Formula	Space group	Theory	Polycrystalline transverse sound velocity [km/s]	Elastic-constant Debye temperature T$_D$ [K]
VTe$_2$	#205	r2SCAN+rVV10	2.596	289.6